First-principles data

Pt5Sn (Cmmm) by optB86b-vdW → DOS within ~0.4 eV of EF 0.808 states/eV per atom
BaCu3Si (P4/nmm) by DFT-LDA → DOS within ~0.4 eV of EF 0.471 states/eV per atom
LuHfMnNi2 (Pmmn), 2/2 superlattice by r2SCAN meta-GGA → DOS within ~0.4 eV of EF 0.732 states/eV per atom, near-EF spin polarization -15.22 %, largest single-site spin moment (m_max) 3.766 μ_B
Cr2TiTe2Se2 (P21/m), 2/2 superlattice by DFT (PBEsol) → DOS within ~0.4 eV of EF 0.624 states/eV per atom, near-EF spin polarization 29.78 %, largest single-site spin moment (m_max) 3.033 μ_B
HfNbCSe (P-6m2) by DFT (PBEsol) → DOS within ~0.4 eV of EF 0.364 states/eV per atom
CrMnAsP (Pm), 1/1 superlattice by r2SCAN meta-GGA → DOS within ~0.4 eV of EF 0.403 states/eV per atom, near-EF spin polarization -44.67 %, largest single-site spin moment (m_max) 2.576 μ_B
Ca2Pb2AsP (P4mm) by HSE06 hybrid DFT → DOS within ~0.4 eV of EF 0.196 states/eV per atom, modulus of rigidity (Hill average) 22.75 GPa, isotropic Young's modulus in the Voigt–Reuss–Hill (VRH) scheme 57.91 GPa, second-order elastic constant C11 74.03 GPa, second-order elastic constant C12 47.64 GPa, second-order elastic constant C13 19.00 GPa
Ta4FeCo (I422) by HSE06 hybrid DFT → DOS within ~0.4 eV of EF 0.650 states/eV per atom